Calculated properties

[DFT (PBEsol)] CaTiF₆ (calcium titanium fluoride) (#225), (001)-oriented surface, thickness t = 8.2 Å: electron affinity = 4.67 eV
[HSE06 hybrid DFT] GdMnO₃ (gadolinium manganese oxide) (#62), (001)-oriented surface, thickness t = 10.6 Å (remark: not the ground state): electron affinity = 3.63 eV
[PBEsol+D3] RbKZn₂P₂ (rubidium potassium zinc phosphide) (#164), (112̄0)-oriented surface, thickness t = 10.1 Å: electron affinity = 2.52 eV
[HSE06 hybrid DFT] Rb3HCl2, (11-20) film, about 9 Å thick ({110} on the underlying cubic axes), with Tl for the outermost Rb: electron affinity = 0.97 eV
[HISS+SOC] Cd3S2Te (Fdd2), (010) surface, 12.8 Å film: electron affinity = 3.99 eV
[HSE06 hybrid DFT] CdHg₂S₃ (cadmium mercury sulfide) (#44), (100)-oriented surface, thickness t = 8.3 Å: electron affinity = 4.43 eV
[r2SCAN meta-GGA] Rb₂NaMnF₆ (rubidium sodium manganese fluoride) (#139), (100)-oriented surface, thickness t = 5.9 Å: electron affinity = 3.54 eV
[r2SCAN meta-GGA] GaAlAsSb (#160), (112̄0)-oriented surface, thickness t = 10.4 Å: electron affinity = 4.18 eV
[HISS+SOC] SrSnF₆ (strontium tin fluoride) (#225), (001)-oriented surface, thickness t = 17.5 Å: electron affinity = 3.04 eV
[N12-SX] hexagonal YH3O3 (P63/m), (0001) surface, 8.7 Å film: electron affinity = 1.05 eV
[DFT (PBEsol)] RbNa₂SbO₄ (#121), (100)-oriented surface, thickness t = 11.9 Å: electron affinity = 3.91 eV
[vdW-DF3-opt1] SnGe3 (Cmcm), (001) surface, 8.3 Å film, hydrogen-capped: electron affinity = 3.91 eV
[r2SCAN meta-GGA] Hg3S2Se (P3m1), (11-20) surface, 4.2 Å film: electron affinity = 4.25 eV
[r2SCAN meta-GGA] RbBeCl3 (Cmc21), (010) surface, 20.6 Å film: electron affinity = 1.24 eV
[DFT (PBEsol)] TlF (thallium fluoride), slab model of the (010) surface, about 9 Å thick, with potassium in place of the outermost thallium: electron affinity = 1.25 eV
[r2SCAN meta-GGA] Pb₄SnS₅ (lead tin sulfide) (#166), (112̄0)-oriented surface, thickness t = 8.3 Å: electron affinity = 3.22 eV
[DFT-LDA] Ga5NAs4 (Imm2), (100) surface, 5.8 Å film: electron affinity = 4.76 eV
[HSE06 hybrid DFT] Sc₂S₃ (scandium sulfide), substitutional selenium on the sulfur site (3-fold site) in a sheet, 1/21 substitution: electron affinity = 4.77 eV
[DFT-LDA] CuSnBiTe₃ (copper tin bismuth telluride) (#11), (010)-oriented surface, thickness t = 4.2 Å: electron affinity = 4.12 eV
[DFT-LDA] CdClI, substitutional fluorine on the chlorine site in a sheet, 1/12 substitution (remark: doubtful): electron affinity = 3.40 eV
[r2SCAN+SOC] RbK2P (Fm-3m), (110) surface, 8.4 Å film: electron affinity = 2.18 eV
[r2SCAN meta-GGA] RbScO₂ (rubidium scandium oxide), slab model of the (110) surface, roughly 10 angstroms thick, using the ordered phase's crystallographic axes, outermost rubidium atoms replaced by sodium: electron affinity = 1.64 eV
[HISS+SOC] Ga5AlP4As2 (Cm), (010) surface, 5.8 Å film: electron affinity = 4.85 eV
[optB88-vdW] Pb₃Sn₂SSe₄ (#139), (100)-oriented surface, thickness t = 4.2 Å: electron affinity = 3.54 eV